First-principles data

DFT (LDA) gives CO2 in No. 136 (at 1.5 GPa) a mean electron mass of 0.80 electron masses.